Simulation summary

Calculations on N diffusing along the (11$\bar{2}$1)[1$\bar{1}$00] STGB of hcp Ti with r2SCAN (remark: this method missed its lab check) yield a relative energy of interstitial N, referenced to the most stable N state there of 0.00 eV.